Within GGA-PBEsol, Ag replacing Au (Ag_Au) in FeSi-type AuBe (on 1 of 16 sublattice sites) (remark: doubtful) is found to have a density of states within about 0.4 eV of the Fermi level of 0.212 states/eV per atom.

α-Bi₂Pd [No. 12] was studied in SevenNet-l3i5 (machine-learned potential), where its formation energy equals -0.2 eV per atom.

Within GGA-PBE, the CoPtNi(001) surface [No. 10] (12.8 Å thick layer) is found to have a net magnetic moment of 1.0 μB per atom.

Within WC, PbSnBr₄ [No. 12] (remark: doubtful) is found to have a hole mass (harmonic mean over directions) of 2.041 m_e.